r2SCAN gives monoclinic WNi2Rh6 (No. 12) a nearest-neighbour W–Rh distance of 2.59 Å, a nearest-neighbour Ni–Rh distance of 2.61 Å and a minimum Rh–Rh interatomic distance of 2.63 Å.